Simulation summary

- oxygen vacancy near the a-Al₂O₃/a-SiO₂ interface, 1.2 Å from interface 1 on the amorphous Al₂O₃ side: TASK (remark: one site in one model; shallow levels aren't counted; a nearby site is lower; a lower state of another sort isn't counted; includes a wider rearrangement of the stack; a lower structure may be missing) stable charge state at the a-Al₂O₃ VBM 2 e, stable charge state with the Fermi level at the conduction band minimum of a-Al₂O₃ 0.00 e